Task: estimate the HSE06+D3 result for C6H17SbN2O5 (space group P-1) (on the lattice of C6H17AsN2O5).
Answer: electron effective mass m* 1.13 m_0